Relaxed structures from a DFT study of Pb on Al's site in Al8SbAs7 (F-43m)

They can include metastable forms and reference structures, such as a clean host or a free molecule. Learned potentials proposed many of the starting structures, and made any amorphous part.

A periodic cell (Al31As28PbSb4, charge +1), relaxed in r2SCAN with forces of up to 0.11 eV/Å left:
64
Lattice="0 11.485 0 -11.485 0 0 0 0 11.485" pbc="T T T"
As -5.742 -0.001 0.001
As -2.875 2.874 0.009
As -0.002 5.744 0
As -8.612 8.611 0.009
Al -4.313 1.429 1.427
Pb -10.001 1.485 1.407
Al -1.47 4.345 1.42
Al -10.058 7.173 1.427
Al -7.14 10.016 1.421
Al -7.186 4.302 1.532
Al -4.249 7.237 1.496
Al -1.553 9.934 1.566
As -2.897 0.003 2.885
As -5.729 2.866 2.872
As -2.889 5.744 2.877
As -8.621 5.758 2.873
As -11.483 8.59 2.884
As -5.742 8.597 2.878
As -0.118 2.957 2.977
As -8.529 11.367 2.978
Al -7.213 1.51 4.276
Al -9.976 4.273 4.275
Al -4.317 4.311 4.317
Al -7.175 7.171 4.317
Al -1.511 7.227 4.26
Al -4.259 9.974 4.261
Al -1.476 1.397 4.352
Al -10.089 10.01 4.351
As -2.878 2.881 5.745
As -5.74 5.746 5.741
As -8.605 8.609 5.745
As -8.615 2.871 5.751
Sb -0.011 5.742 5.751
As -2.874 8.611 5.755
Sb -5.744 11.474 5.751
As -0.007 11.479 5.755
Al -10.056 1.43 7.17
Al -4.247 1.49 7.225
Al -1.5 4.248 7.247
Al -7.17 4.316 7.163
Al -9.995 7.238 7.225
Al -4.314 7.173 7.177
Al -7.239 9.987 7.248
Al -1.44 10.045 7.18
As -8.617 0.014 8.612
As -11.473 2.87 8.612
As -5.726 2.886 8.587
As -8.6 5.759 8.587
As -2.87 5.754 8.613
As -5.733 8.616 8.614
As -0.009 8.601 8.602
As -2.885 11.477 8.602
Al -7.122 1.415 10.002
Al -1.537 1.525 9.951
Al -4.237 4.248 9.981
Al -10.071 4.364 10.002
Al -7.238 7.248 9.982
Al -9.96 9.949 9.95
Al -1.433 7.172 10.051
Al -4.315 10.053 10.052
As -8.453 3.034 11.339
Sb -0.167 11.318 11.366
Sb -5.726 5.759 11.459
As -2.88 8.607 11.471

A periodic cell (Al31As28PbSb4, charge -1), relaxed in r2SCAN with forces of up to 0.18 eV/Å left:
64
Lattice="0 11.485 0 -11.485 0 0 0 0 11.485" pbc="T T T"
Sb -5.681 5.794 0.006
Sb -11.328 0.145 0.169
Al -4.337 1.396 1.411
Al -7.214 4.259 1.413
Al -1.56 4.355 1.405
Al -10.077 7.136 1.411
Al -7.118 9.913 1.405
Al -4.193 7.28 1.508
Al -1.43 10.044 1.486
Pb -9.632 1.839 1.896
As -5.783 2.823 2.839
As -8.65 5.69 2.838
As -2.921 5.756 2.885
As -5.717 8.552 2.885
As -0.009 8.573 2.862
As -2.901 11.465 2.863
As -0.381 3.097 3.043
As -8.377 11.091 3.043
Al -7.21 1.379 4.257
Al -1.53 1.423 4.34
Al -10.093 4.263 4.259
Al -4.346 4.268 4.288
Al -7.205 7.128 4.288
Al -1.508 7.213 4.255
Al -10.051 9.943 4.34
Al -4.261 9.966 4.256
As -8.651 2.821 5.676
As -5.764 5.71 5.722
As -0.011 11.461 5.695
As -2.926 2.857 5.774
Sb -0.001 5.792 5.809
As -8.616 8.549 5.774
As -2.872 8.602 5.754
Sb -5.683 11.472 5.809
Al -10.07 1.404 7.145
Al -7.209 4.263 7.126
Al -1.515 4.238 7.222
Al -4.325 7.149 7.157
Al -7.236 9.959 7.223
Al -1.423 10.05 7.176
Al -4.202 1.475 7.303
Al -9.997 7.273 7.303
As -5.734 2.867 8.57
As -0.01 2.853 8.583
As -8.607 5.738 8.568
As -2.879 5.744 8.607
As -5.729 8.594 8.607
As -8.621 11.465 8.583
As 0 8.67 8.67
As -2.803 11.473 8.669
Al -7.142 1.403 9.968
Al -4.274 4.245 9.973
Al -10.071 4.333 9.968
Al -7.23 7.199 9.972
Al -1.438 7.182 10.048
Al -4.292 10.035 10.048
Al -1.419 1.48 10.069
Al -9.992 10.056 10.068
As -8.432 3.043 11.165
As -2.912 2.851 11.462
As -0.034 5.71 11.457
As -8.622 8.562 11.462
As -2.821 8.652 11.48
As -5.763 11.439 11.457

A periodic cell (Al31As28PbSb4, atomic moments summing to 0.5 μB), relaxed in r2SCAN:
64
Lattice="0 11.485 0 -11.485 0 0 0 0 11.485" pbc="T T T"
Sb -5.694 5.777 0.003
Al -4.319 1.412 1.426
Al -1.513 4.35 1.417
Al -10.061 7.153 1.426
Al -7.125 9.962 1.417
Al -7.193 4.279 1.483
Al -4.215 7.259 1.516
Al -1.497 9.976 1.519
Pb -9.863 1.612 1.604
As -5.752 2.845 2.862
As -8.628 5.72 2.862
As -2.899 5.745 2.889
As -11.484 8.584 2.874
As -5.729 8.576 2.888
As -2.889 11.474 2.874
As -0.239 3.047 3.031
As -8.428 11.237 3.03
Al -7.195 1.451 4.282
Al -10.023 4.278 4.282
Al -4.33 4.29 4.307
Al -7.184 7.145 4.306
Al -1.504 7.222 4.258
Al -4.251 9.968 4.259
Al -1.496 1.406 4.351
Al -10.067 9.979 4.35
As -8.627 2.846 5.715
As -5.749 5.727 5.74
As -0.004 11.47 5.732
As -2.902 2.865 5.756
Sb -0.001 5.773 5.79
As -8.609 8.573 5.756
As -2.871 8.602 5.757
Sb -5.7 11.472 5.789
Al -10.057 1.416 7.161
Al -1.507 4.238 7.232
Al -7.187 4.287 7.151
Al -4.314 7.158 7.176
Al -7.233 9.965 7.232
Al -1.431 10.043 7.18
Al -4.221 1.486 7.276
Al -9.988 7.253 7.275
As -5.736 2.872 8.588
As 0.001 2.859 8.595
As -8.601 5.739 8.588
As -2.869 5.741 8.616
As -5.731 8.602 8.615
As -0.006 8.627 8.634
As -8.613 11.475 8.594
As -2.848 11.467 8.635
Al -7.131 1.395 9.993
Al -1.488 1.5 9.995
Al -4.255 4.241 9.982
Al -10.08 4.344 9.992
Al -7.23 7.217 9.984
Al -9.971 9.985 9.995
Al -1.434 7.171 10.054
Al -4.304 10.039 10.055
As -8.417 3.058 11.242
As -2.889 2.858 11.481
As -0.015 5.727 11.48
As -8.614 8.583 11.482
As -2.855 8.619 11.477
Sb -0.025 11.446 11.467
As -5.747 11.46 11.481

A periodic cell (Al31As28PbSb4, charge +1), relaxed in r2SCAN:
64
Lattice="0 11.485 0 -11.485 0 0 0 0 11.485" pbc="T T T"
As -5.747 0.012 0.01
As -2.857 2.861 0.01
As -11.472 5.736 0.009
Sb -5.744 5.74 0.013
As -8.622 8.626 0.011
Al -4.313 1.439 1.424
Al -1.427 4.308 1.43
Al -10.045 7.17 1.423
Al -7.176 10.058 1.43
Al -9.985 1.501 1.497
Al -7.246 4.238 1.496
Al -4.242 7.243 1.488
Al -1.487 9.996 1.482
As -2.85 0.034 2.84
As -11.45 8.633 2.84
As -5.743 2.857 2.857
As -0.002 2.877 2.865
As -8.625 5.742 2.858
As -2.874 5.735 2.856
As -5.749 8.611 2.857
As -8.609 11.482 2.864
Al -7.237 1.488 4.243
Al -9.997 4.249 4.243
Al -1.438 7.211 4.178
Al -4.273 10.047 4.178
Al -1.423 1.442 4.301
Al -4.295 4.272 4.268
Al -7.211 7.189 4.269
Al -10.043 10.061 4.301
As -5.856 5.626 5.641
As -2.705 8.779 5.579
As -11.459 0.026 5.722
Sb -5.737 0.001 5.746
As -8.62 2.865 5.733
As -2.87 2.868 5.727
Sb -11.483 5.749 5.746
As -8.617 8.614 5.727
Pb -4.267 7.214 7.146
Al -10.046 1.438 7.173
Al -4.242 1.498 7.232
Al -1.458 4.203 7.217
Al -7.216 4.268 7.206
Al -9.986 7.243 7.234
Al -7.28 10.024 7.217
Al -1.372 10.112 7.198
As -8.627 0.018 8.617
As -2.871 -0.001 8.609
As -11.467 2.855 8.618
As -5.756 2.851 8.612
As -8.634 5.728 8.612
As 0.001 8.614 8.61
As -2.766 5.624 8.738
As -5.859 8.716 8.737
Al -1.49 1.49 9.988
Al -4.289 4.197 10.029
Al -7.288 7.195 10.029
Al -9.991 9.994 9.988
Al -7.184 1.425 10.059
Al -10.059 4.298 10.06
Al -1.39 7.194 10.091
Al -4.291 10.093 10.091
Sb -11.474 0.008 11.483
As -8.613 2.87 11.476
As -2.866 8.617 11.476

A periodic cell (Al31As28PbSb4, charge -1), relaxed in r2SCAN:
64
Lattice="0 11.485 0 -11.485 0 0 0 0 11.485" pbc="T T T"
As -5.752 0.043 0.019
As -11.44 5.733 0.02
As -2.865 2.809 0.054
As -8.673 8.62 0.052
Al -7.209 4.275 1.444
Al -1.422 4.304 1.414
Al -7.18 10.062 1.414
Al -4.319 1.391 1.461
Al -9.979 1.505 1.465
Al -10.091 7.166 1.46
Al -4.237 7.247 1.452
Al -1.494 9.99 1.489
As -5.745 2.846 2.809
As -8.638 5.739 2.81
As -2.868 5.74 2.835
As -5.744 8.616 2.835
As -0.003 2.86 2.854
As -0.022 8.609 2.88
As -8.624 11.482 2.854
As -2.875 11.46 2.882
Al -7.241 1.502 4.219
Al -9.983 4.242 4.22
Al -4.319 4.267 4.214
Al -7.218 7.165 4.214
Al -1.433 1.414 4.294
Al -1.524 7.235 4.26
Al -4.25 9.958 4.262
Al -10.07 10.052 4.293
As -5.954 5.531 5.428
Sb -5.737 0.022 5.713
As -8.669 2.814 5.727
As -2.851 2.894 5.701
Sb -11.463 5.747 5.713
As -8.591 8.633 5.701
As -2.883 8.6 5.747
As -0.025 11.459 5.729
Al -7.215 4.269 7.096
Al -10.092 1.391 7.163
Al -4.234 1.512 7.202
Al -1.392 4.188 7.215
Al -9.972 7.25 7.202
Al -1.458 10.026 7.158
Al -7.295 10.091 7.214
Pb -4.533 6.944 7.411
As -2.866 0.017 8.597
As -8.65 0.053 8.609
As -11.43 2.833 8.608
As -5.72 2.906 8.577
As -8.578 5.764 8.577
As -11.468 8.618 8.597
As -2.542 5.518 8.815
As -5.962 8.938 8.81
Al -7.154 1.454 10.02
Al -1.483 1.498 9.985
Al -4.177 4.2 10.02
Al -10.031 4.331 10.02
Al -7.283 7.308 10.018
Al -9.986 10.001 9.985
Al -1.345 7.165 10.087
Al -4.319 10.139 10.085
As -8.598 2.887 11.449
Sb -5.716 5.769 11.414
As -2.854 8.631 11.437
Sb -11.483 0 11.482

A periodic cell (Al31As28PbSb4, atomic moments summing to 0.5 μB), relaxed in r2SCAN:
64
Lattice="0 11.485 0 -11.485 0 0 0 0 11.485" pbc="T T T"
As -5.756 0.018 0.013
As -2.874 2.838 0.027
As -11.466 5.728 0.013
As -8.647 8.609 0.026
Al -4.324 1.419 1.434
Al -1.436 4.3 1.422
Al -10.065 7.16 1.434
Al -7.184 10.048 1.422
Al -9.989 1.494 1.482
Al -7.236 4.247 1.473
Al -4.248 7.236 1.474
Al -1.496 9.988 1.479
As -2.863 0.017 2.842
As -5.751 2.848 2.839
As -8.636 5.733 2.839
As -11.466 8.621 2.842
As -0.008 2.865 2.858
As -2.877 5.731 2.85
As -5.753 8.606 2.85
As -8.618 11.476 2.858
Al -7.247 1.489 4.236
Al -9.995 4.237 4.236
Al -4.316 4.263 4.249
Al -7.221 7.168 4.249
Al -1.463 7.223 4.192
Al -4.261 10.021 4.192
Al -1.433 1.428 4.297
Al -10.056 10.051 4.297
As -5.901 5.583 5.558
As -2.719 8.765 5.588
As -11.473 0.011 5.723
As -8.645 2.839 5.737
As -2.871 2.871 5.719
Sb -0.002 5.74 5.731
As -8.612 8.613 5.72
Sb -5.744 11.482 5.731
Al -10.066 1.418 7.173
Al -4.247 1.495 7.221
Al -1.443 4.19 7.222
Al -7.218 4.266 7.16
Al -9.989 7.237 7.221
Pb -4.323 7.16 7.185
Al -7.293 10.041 7.223
Al -1.395 10.088 7.179
As -8.641 0.026 8.616
As -11.458 2.843 8.616
As -5.75 2.867 8.596
As -8.617 5.734 8.596
As -0.002 8.608 8.604
As -2.876 11.482 8.604
As -2.691 5.583 8.762
As -5.9 8.792 8.762
Al -7.177 1.43 10.043
Al -1.502 1.493 9.985
Al -4.248 4.194 10.016
Al -10.054 4.307 10.043
Al -7.29 7.236 10.016
Al -9.991 9.982 9.985
Al -1.382 7.171 10.088
Al -4.313 10.102 10.088
Sb 0 -0.001 11.471
As -8.614 2.87 11.464
Sb -5.739 5.745 11.455
As -2.871 8.613 11.459

A periodic cell (Al31As28PbSb4, charge -1), relaxed in r2SCAN:
64
Lattice="0 11.485 0 -11.485 0 0 0 0 11.485" pbc="T T T"
As -5.736 0.042 0.015
As -2.864 2.836 0.038
As -11.441 5.747 0.015
As -8.648 8.62 0.037
Al -4.307 1.421 1.438
Al -1.421 4.319 1.415
Al -10.062 7.177 1.438
Al -7.165 10.063 1.414
Al -9.979 1.505 1.481
Al -7.218 4.266 1.476
Al -4.236 7.248 1.475
Al -1.485 9.999 1.48
As -2.854 0.026 2.849
As -5.728 2.852 2.826
As -8.632 5.756 2.827
As -11.457 8.63 2.849
As -8.6 0.007 2.858
As -11.477 2.884 2.859
As -2.855 5.75 2.85
As -5.734 8.629 2.85
Al -7.224 1.507 4.238
Al -9.978 4.261 4.238
Al -4.314 4.28 4.24
Al -7.203 7.17 4.241
Al -1.461 7.263 4.214
Al -4.222 10.024 4.215
Al -1.42 1.445 4.296
Al -10.039 10.064 4.296
As -5.944 5.54 5.468
As -2.742 8.743 5.611
As -11.466 0.018 5.72
Sb -5.731 0.009 5.732
As -8.645 2.84 5.737
As -2.855 2.893 5.719
Sb -11.476 5.754 5.732
As -8.591 8.628 5.719
Al -7.201 4.284 7.123
Al -1.405 10.079 7.137
Al -10.061 1.422 7.163
Al -4.236 1.512 7.222
Al -1.421 4.206 7.239
Al -9.972 7.249 7.222
Al -7.278 10.062 7.238
Pb -4.387 7.094 7.251
As -2.857 0.011 8.597
As -8.638 0.052 8.607
As -11.431 2.845 8.607
As -5.73 2.899 8.596
As -8.585 5.754 8.596
As -11.473 8.627 8.598
As -2.6 5.548 8.812
As -5.933 8.882 8.809
Al -7.158 1.447 10.035
Al -1.486 1.508 9.979
Al -4.2 4.216 10.02
Al -10.037 4.325 10.034
Al -7.267 7.285 10.019
Al -9.976 9.998 9.979
Al -1.363 7.169 10.083
Al -4.315 10.12 10.081
Sb -5.726 5.76 11.448
Sb -11.476 0.009 11.472
As -8.598 2.886 11.464
As -2.857 8.627 11.455

A periodic cell (Al63As56PbSb8, charge +1), relaxed in r2SCAN:
128
Lattice="-11.485 0 11.485 0 11.485 11.485 -11.485 11.485 0" pbc="T T T"
As -2.862 2.849 0.022
Sb -5.74 5.743 0.008
As -8.631 8.622 0.02
As -2.862 0.015 2.856
As -5.741 2.87 2.87
As -0.006 2.866 2.869
As -8.617 5.743 2.872
As -2.872 5.733 2.874
As -11.465 8.623 2.852
As -5.75 8.611 2.875
As -8.617 11.477 2.869
Al -4.317 4.309 4.311
Al -7.176 7.167 4.311
Al -10.045 10.049 4.311
Al -12.92 12.923 4.311
As -14.227 8.737 5.62
Sb -5.741 0.008 5.743
As -8.617 2.871 5.745
As -2.872 2.874 5.736
Sb -11.482 5.748 5.748
As -5.745 5.739 5.742
Sb -0.009 5.737 5.739
As -8.611 8.611 5.736
As -2.874 8.61 5.749
As -11.472 11.497 5.731
Sb -5.747 11.476 5.741
As -8.632 14.336 5.737
Al -7.176 4.309 7.17
Al -9.98 7.237 7.238
Al -4.314 7.17 7.173
Al -7.239 9.986 7.241
Al -12.87 10.099 7.2
Al -10.057 12.913 7.181
Al -15.733 12.989 7.236
Al -12.983 15.731 7.24
As -8.629 0.015 8.622
As -11.463 2.849 8.624
As -5.749 2.873 8.612
As -8.612 5.735 8.613
As -2.874 5.746 8.612
As -11.485 8.612 8.616
As -5.739 8.61 8.612
As -0.012 8.61 8.612
As -14.356 11.487 8.613
As -8.616 11.488 8.614
As -2.873 11.473 8.613
As -5.752 14.344 8.611
As -11.482 14.354 8.614
As -8.628 17.216 8.61
As -14.233 5.62 8.736
As -17.35 8.738 8.743
Al -7.239 7.238 9.988
Al -9.987 9.995 9.996
Al -18.658 12.923 10.05
Al -12.974 12.983 9.996
Al -15.731 15.731 9.988
Al -10.044 4.309 10.052
Al -12.87 7.196 10.102
Al -15.769 10.098 10.1
Al -4.318 10.051 10.052
Al -7.183 12.909 10.058
Al -10.062 15.787 10.059
Al -12.918 18.652 10.052
As -8.616 2.866 11.478
As -11.469 5.73 11.502
Sb -5.747 5.738 11.476
As -14.355 8.611 11.488
As -8.616 8.613 11.488
As -2.873 8.612 11.472
As -17.238 11.497 11.498
Sb -11.486 11.485 11.489
As -5.747 11.483 11.485
As -14.357 14.354 11.488
As -8.615 14.355 11.48
As -11.487 17.223 11.485
Sb -11.484 22.966 11.484
Al -12.918 4.308 12.925
Al -10.054 7.18 12.917
Al -18.659 10.05 12.925
Al -7.183 10.056 12.91
Al -15.788 12.912 12.914
Al -4.32 12.912 12.919
Al -12.914 15.788 12.91
Al -10.054 18.648 12.916
Al -15.733 7.235 12.992
Al -12.977 9.994 12.987
Al -21.477 12.976 12.977
Al -9.992 12.98 12.98
Al -18.724 15.73 12.968
Al -7.242 15.73 12.981
Al -15.737 18.719 12.961
Al -12.983 21.471 12.967
As -8.629 5.737 14.341
As -5.752 8.608 14.343
As -17.234 14.336 14.337
As -14.363 17.219 14.342
As -11.483 8.611 14.357
As -14.358 11.487 14.358
As -8.616 11.48 14.354
As -11.492 14.356 14.356
Al -12.984 7.236 15.734
Al -15.732 9.986 15.734
Al -18.723 12.967 15.732
Al -7.243 12.982 15.729
Al -21.486 15.73 15.731
Al -15.774 15.745 15.746
Al -9.994 15.731 15.732
Al -12.936 18.693 15.679
Al -15.762 21.515 15.684
Al -10.062 10.058 15.788
Al -12.913 12.91 15.789
Al -18.703 18.678 15.752
As -17.345 17.101 17.108
As -8.629 8.608 17.217
As -11.488 11.483 17.225
As -14.362 14.341 17.221
Al -10.053 12.912 18.649
Al -12.919 10.05 18.654
Al -15.738 12.963 18.721
Al -18.707 15.747 18.679
Al -12.934 15.678 18.696
Al -21.492 18.717 18.719
Pb -15.791 18.664 18.662
Al -18.771 21.514 18.692
Al -12.981 12.965 21.474
Al -15.76 15.679 21.522
Al -18.774 18.691 21.52
Al -21.486 21.47 21.472

A periodic cell (Al63As56PbSb8, atomic moments summing to 0.5 μB), relaxed in r2SCAN:
128
Lattice="-11.485 0 11.485 0 11.485 11.485 -11.485 11.485 0" pbc="T T T"
As -2.868 2.845 0.033
As -8.641 8.62 0.032
As -2.868 0.032 2.847
As -11.454 8.617 2.847
As -5.742 2.872 2.873
As -0.005 2.87 2.872
As -8.612 5.743 2.872
As -2.871 5.735 2.869
As -5.749 8.614 2.869
As -8.617 11.482 2.872
Al -4.313 4.311 4.31
Al -7.174 7.172 4.31
Al -10.05 10.055 4.311
Al -12.916 12.92 4.31
As -14.192 8.778 5.582
As -8.611 2.872 5.743
As -2.872 2.871 5.736
As -5.743 5.742 5.743
Sb -0.005 5.74 5.74
As -8.614 8.613 5.737
As -2.871 8.613 5.747
As -11.463 11.509 5.739
Sb -5.744 11.48 5.739
As -8.637 14.334 5.744
Al -7.175 4.31 7.174
Al -9.991 7.234 7.234
Al -4.312 7.174 7.174
Al -7.239 9.989 7.238
Al -12.874 10.095 7.175
Al -10.053 12.917 7.18
Al -15.736 12.98 7.234
Al -12.981 15.731 7.238
As -8.64 0.032 8.62
As -11.453 2.845 8.618
As -5.749 2.869 8.614
As -8.616 5.736 8.614
As -2.872 5.747 8.614
As -11.491 8.61 8.612
As -5.739 8.613 8.614
As -0.005 8.615 8.614
As -14.359 11.479 8.611
As -8.614 11.488 8.617
As -2.87 11.48 8.615
As -11.483 14.355 8.616
As -5.749 14.352 8.612
As -8.618 17.221 8.612
As -14.188 5.578 8.781
As -17.395 8.785 8.784
Al -7.239 7.236 9.99
Al -9.99 9.988 9.989
Al -12.981 12.978 9.99
Al -15.733 15.732 9.989
Al -10.051 4.309 10.056
Al -12.874 7.173 10.097
Al -15.795 10.096 10.098
Al -4.312 10.054 10.053
Al -18.662 12.921 10.056
Al -7.175 12.914 10.053
Al -10.055 15.794 10.053
Al -12.917 18.659 10.053
As -8.615 2.871 11.482
As -11.461 5.738 11.509
Sb -5.746 5.739 11.483
As -14.357 8.612 11.48
As -8.614 8.615 11.489
As -2.871 8.614 11.48
As -17.233 11.509 11.508
Sb -11.482 11.486 11.483
As -5.747 11.483 11.484
Sb -0.006 11.483 11.487
As -14.355 14.356 11.487
As -8.614 14.356 11.479
As -11.487 17.224 11.483
Al -12.914 4.308 12.92
Al -10.052 7.178 12.918
Al -18.662 10.057 12.922
Al -7.175 10.052 12.915
Al -15.792 12.917 12.917
Al -4.319 12.916 12.918
Al -12.917 15.794 12.914
Al -10.054 18.651 12.917
Al -15.734 7.235 12.98
Al -12.978 9.991 12.978
Al -21.479 12.978 12.978
Al -9.989 12.98 12.98
Al -18.725 15.731 12.978
Al -7.234 15.735 12.976
Al -15.735 18.72 12.975
Al -12.981 21.475 12.98
As -8.636 5.744 14.336
As -17.226 14.335 14.335
As -11.481 8.616 14.355
As -5.749 8.611 14.354
As -14.354 11.488 14.354
As -8.612 11.479 14.356
As -11.49 14.357 14.356
As -14.358 17.22 14.352
Al -12.981 7.238 15.73
Al -15.731 9.989 15.729
Al -18.723 12.976 15.732
Al -7.233 12.975 15.736
Al -21.479 15.732 15.731
Al -9.993 15.735 15.736
Al -12.938 18.719 15.684
Al -15.734 21.517 15.684
Al -10.055 10.054 15.793
Al -12.915 12.913 15.793
Al -15.796 15.756 15.757
Al -18.699 18.658 15.757
As -17.385 17.07 17.071
As -8.618 8.612 17.221
As -11.485 11.483 17.224
As -14.357 14.35 17.22
Sb -11.494 17.228 17.229
Sb -17.225 22.959 17.23
Al -12.916 10.054 18.658
Al -10.052 12.917 18.652
Al -15.734 12.974 18.72
Al -12.937 15.682 18.719
Al -18.699 15.755 18.658
Al -21.481 18.72 18.719
Pb -15.79 18.662 18.673
Al -18.774 21.52 18.72
Al -12.979 12.978 21.477
Al -15.734 15.682 21.518
Al -18.773 18.72 21.521
Al -21.48 21.479 21.478
Sb -17.224 17.229 22.963

A periodic cell (Al63As56PbSb8, charge -1), relaxed in r2SCAN:
128
Lattice="-11.485 0 11.485 0 11.485 11.485 -11.485 11.485 0" pbc="T T T"
As -2.872 2.84 0.042
As -8.656 8.62 0.051
As -2.872 0.038 2.846
As -11.449 8.619 2.844
As -5.742 2.87 2.877
As -0.006 2.872 2.874
As -8.613 5.743 2.872
As -2.876 5.739 2.872
As -5.748 8.61 2.87
As -8.616 11.481 2.876
Al -4.312 4.31 4.311
Al -7.177 7.174 4.309
Al -10.055 10.056 4.313
Al -12.917 12.92 4.312
As -14.149 8.787 5.545
As -8.607 2.87 5.743
As -2.876 2.869 5.741
As -5.742 5.744 5.743
Sb 0 5.746 5.746
As -8.615 8.61 5.738
As -2.871 8.615 5.748
As -11.46 11.513 5.742
As -8.644 14.329 5.752
Al -12.879 10.084 7.147
Al -7.174 4.311 7.174
Al -9.999 7.232 7.232
Al -4.311 7.176 7.174
Al -7.239 9.99 7.235
Al -10.06 12.917 7.176
Al -15.737 12.967 7.235
Al -12.981 15.733 7.237
As -8.652 0.049 8.618
As -11.449 2.843 8.618
As -5.746 2.869 8.611
As -8.614 5.737 8.612
As -2.87 5.751 8.614
As -11.497 8.608 8.61
As -5.736 8.615 8.614
As -0.002 8.614 8.617
As -14.363 11.461 8.61
As -8.616 11.483 8.615
As -2.87 11.478 8.616
As -5.75 14.348 8.618
As -11.488 14.353 8.617
As -8.612 17.217 8.621
As -14.166 5.539 8.798
As -17.461 8.825 8.852
Al -7.237 7.237 9.99
Al -9.995 9.982 9.984
Al -12.988 12.969 9.983
Al -15.731 15.731 9.987
Al -10.051 4.311 10.056
Al -12.887 7.151 10.083
Al -15.826 10.093 10.1
Al -4.31 10.055 10.058
Al -18.663 12.925 10.058
Al -7.174 12.911 10.051
Al -10.057 15.796 10.051
Al -12.913 18.661 10.058
As -8.617 2.873 11.486
As -11.46 5.741 11.512
Sb -5.741 5.74 11.483
As -14.36 8.611 11.473
As -8.613 8.614 11.488
As -2.872 8.611 11.484
As -17.232 11.521 11.518
Sb -11.483 11.483 11.481
As -5.746 11.48 11.488
Sb -0.007 11.483 11.488
As -14.353 14.353 11.484
As -8.612 14.355 11.478
As -11.486 17.222 11.485
Al -12.916 4.311 12.921
Al -10.054 7.176 12.917
Al -7.17 10.046 12.92
Al -18.663 10.059 12.92
Al -15.798 12.923 12.917
Al -4.316 12.916 12.924
Al -12.919 15.795 12.913
Al -10.061 18.66 12.924
Al -15.738 7.234 12.97
Al -12.982 9.987 12.972
Al -21.479 12.978 12.981
Al -9.987 12.979 12.979
Al -18.724 15.734 12.982
Al -7.233 15.736 12.979
Al -15.732 18.717 12.985
Al -12.982 21.478 12.988
As -8.64 5.751 14.333
As -17.222 14.333 14.333
As -11.481 8.618 14.356
As -14.351 11.487 14.352
As -8.61 11.477 14.357
As -11.487 14.355 14.354
As -14.351 17.216 14.358
As -17.23 20.094 14.362
Al -12.979 7.239 15.731
Al -15.731 9.991 15.727
Al -18.725 12.983 15.734
Al -7.228 12.969 15.741
Al -21.477 15.734 15.734
Al -9.987 15.734 15.735
Al -12.93 18.735 15.68
Al -15.707 21.507 15.691
Al -10.048 10.049 15.8
Al -12.915 12.913 15.794
Al -15.807 15.757 15.764
Al -18.686 18.638 15.77
As -17.411 17.019 17.045
Sb -17.227 11.483 17.224
As -11.483 11.482 17.224
As -14.352 14.348 17.218
Sb -11.496 17.22 17.223
As -20.094 20.097 17.227
Sb -17.225 22.941 17.231
Al -18.694 15.755 18.647
Al -12.913 10.055 18.66
Al -10.054 12.925 18.656
Al -15.732 12.979 18.721
Al -12.939 15.683 18.733
Al -21.469 18.721 18.727
Pb -15.819 18.691 18.687
Al -18.778 21.522 18.751
Al -12.979 12.984 21.48
Al -15.716 15.683 21.514
Al -18.788 18.742 21.536
Al -21.474 21.482 21.48
Sb -17.231 17.224 22.954

A periodic cell (Al31As28PbSb4, charge -1), relaxed in r2SCAN with forces of up to 0.11 eV/Å left:
64
Lattice="0 11.485 0 -11.485 0 0 0 0 11.485" pbc="T T T"
As -2.872 2.826 0.034
As -8.659 8.614 0.034
As -5.766 0.053 0.052
As -11.432 5.72 0.052
Al -1.437 4.289 1.428
Al -7.196 10.049 1.429
Al -10 1.485 1.483
Al -4.324 1.463 1.468
Al -7.237 4.249 1.496
Al -10.022 7.162 1.468
Al -4.258 7.227 1.488
Al -1.516 9.969 1.472
As -2.874 0.023 2.829
As -2.881 5.713 2.849
As -11.462 8.611 2.828
As -5.772 8.604 2.849
As -8.62 0 2.866
As -5.738 2.902 2.894
As 0 2.866 2.866
As -8.584 5.747 2.894
Al -7.239 1.505 4.244
Al -9.98 4.246 4.244
Al -1.455 7.202 4.165
Al -4.284 10.031 4.165
Al -1.439 1.423 4.287
Al -10.063 10.046 4.287
Al -4.358 4.367 4.37
Al -7.119 7.127 4.37
As -2.708 8.777 5.47
As -11.429 0.057 5.716
As -2.887 2.838 5.706
As -8.583 2.902 5.743
Sb -0.017 5.723 5.734
As -8.647 8.598 5.706
Sb -5.762 11.469 5.734
As -5.63 5.855 5.843
Al -7.11 4.375 7.121
Al -1.382 10.103 7.102
Al -10.016 1.469 7.166
Al -4.263 1.484 7.229
Al -1.446 4.13 7.201
Al -10.002 7.222 7.229
Al -7.356 10.039 7.201
Pb -3.635 7.85 7.865
As -8.666 0.033 8.617
As -11.452 2.819 8.617
As -5.769 2.855 8.601
As -8.63 5.717 8.601
As -0.026 8.594 8.596
As -2.891 11.46 8.596
As -2.69 5.446 8.759
As -6.039 8.795 8.759
Al -7.194 1.43 10.047
Al -1.511 1.471 9.98
Al -4.269 4.16 10.029
Al -10.055 4.292 10.047
Al -7.325 7.217 10.029
Al -10.014 9.974 9.98
Al -1.39 7.095 10.091
Al -4.391 10.095 10.091
As -8.617 2.868 11.481
Sb -5.75 5.735 11.461
As -2.893 8.592 11.453
Sb -0.012 11.473 11.48
